DFT results

r²SCAN on r²SCAN+rVV10 geometries predicts that a free-standing (100) film of 6 cation layers cut from polar orthorhombic (Pca21) Hf0.5Zr0.5O2 (polar axis c, Hf and Zr in alternate planes, 1×2 cell, bare, doped with 1 Ba for Hf and 1 O vacancy per 51 Å² cell, dopants in the outermost cation layer at the face with the lower vacuum level before doping) (remark: not checked against measurements) has a solution energy (taking up rock-salt BaO and giving off monoclinic HfO2) of -1.196 eV per Ba and a change on doping in the vacuum-level step (face with the higher vacuum level before doping minus face with the lower vacuum level before doping) of 1.86 eV.